The recoil ejection of Mo from the surface of (100)-oriented molybdenum with 1.3 × 10¹⁴ nitrogen atoms/cm² added to its bare surface (Mo pushed directly away from the surface along its normal, 9 Mo-Mo and 1 Mo-N bonds holding it, 0.60 Å beneath the uppermost atom, 0.79 nm² cell at 0 K) was studied in r²SCAN molecular dynamics (remark: not checked against measurements; r2SCAN probably overstates the slab's magnetism), where its outward E<sub>kin</sub> of Mo after escape (estimate for 6.792 eV recoil) equals 0.17 eV and its outward E<sub>kin</sub> of Mo after escape (estimate for 9.411 eV recoil) equals 2.84 eV.